DFT results

r2SCAN+rVV10 run on monolayer MoTe2 on Mo(110) finished: work of separation without relaxation = 1.59 J/m^2, height of the monolayer above the substrate surface = 2.62 Å, contact work function = 4.77 eV, ΔE_vac on adding the sheet = -0.525 eV
r2SCAN+rVV10 run on platinum ditelluride–tin diselenide monolayer interface finished: work of separation without relaxation = 0.285 J/m^2, height of the monolayer above the substrate surface = 3.41 Å, contact work function = 4.38 eV, ΔE_vac on adding the sheet = 0.842 eV